tetragonal (P42/nmc) ZrO2 with Ba on 3.12% of the cation sites and compensating vacancies on 1.56% of the O sites, clamped to the polar phase's (001) plane at -2% biaxial strain, in its own lowest orientation, one quasi-random Zr31BaO63 cell by r2SCAN+rVV10 (remark: not checked against measurements) → short lattice constant of the pseudocubic cell 4.961 Å, intermediate pseudocubic lattice parameter 5.186 Å, pseudocubic long-axis length 5.244 Å
homogeneous gas-phase silylation step PtCl2(CO)2 + SiH2Cl2 → Pt(SiHCl2)Cl(CO)2 + HCl by PBE0-D3(BJ)//ωB97X-D3(BJ) (remark: not checked against measurements) → heat of reaction ΔH at 298 K -31.5 kJ/mol
hydroxyl-terminated monoclinic HfO2(-111) with 2.3 terminal and 2.3 bridged OH per nm², band of the skeletal bend at C bonded to two C and N (mixed with the skeletal bend at CH bonded to two C; skeletal bend at Hf bonded to N and six O; the 3rd highest in wavenumber of 4 such; one mode per cell) at the reacting site after the step OH* + aniline → NHPh* + H2O, 1.3 nm² per periodic cell by GGA-PBEsol (remark: not checked against measurements; the product may have lower forms) → infrared intensity per cell for polarization perpendicular to the surface 14 km/mol
dissociative (e,2e) ionization of gas-phase Rh(NH2)3 to NH2⁺ and neutral Rh(NH2)2 by r2SCAN-D4//ωB97X-D3(BJ) (remark: not checked against measurements) → minimum energy thermochemically required for the reaction at 0 K 14.13 eV